DFT-r2SCAN predicts that a complex of Ga-site Li and O-site S (Li$_{Ga}$–S$_{O}$) in monoclinic gallium sesquioxide (charge 0, on the Ga site with 4 O at 1.84 to 1.87 Å and the O site with 3 Ga at 1.84 to 1.94 Å, atom: Li with 4 O at 1.81 to 2.34 Å, 1 S at 2.52 Å and 1 Ga at 2.58 Å, part of the defect) has a Bader charge of Li (ground state) of 0.85 e.